DFT results

PtCl(CO)2⁻ formation by electron attachment to gas-phase PtCl2(CO)2 with loss of a neutral chlorine atom | r2SCAN-D4//ωB97X-D3(BJ) (remark: not checked against measurements) | thermochemical threshold energy at 0 K 0.23 eV
gas-phase dissociative ionization e⁻ + InH3(NHMe2) → InH2(NHMe2)⁺ + H + 2 e⁻ | CCSD(T)//ωB97X-D3(BJ) (remark: not checked against measurements) | thermochemical threshold energy at 0 K 8.64 eV
Zn(NH2)⁺ formation from gas-phase ZnF(NH2) (e⁻ + ZnF(NH2) → Zn(NH2)⁺ + F + 2e⁻) | CCSD(T)//ωB97X-D3(BJ) (remark: not checked against measurements) | thermochemical threshold energy at 0 K 13.44 eV
electron-induced dipolar dissociation of gaseous RuH2(PF3)3 into H⁻ and RuH(PF3)3⁺ | r2SCAN-D4//ωB97X-D3(BJ) (remark: not checked against measurements) | thermochemical threshold energy at 0 K 9.58 eV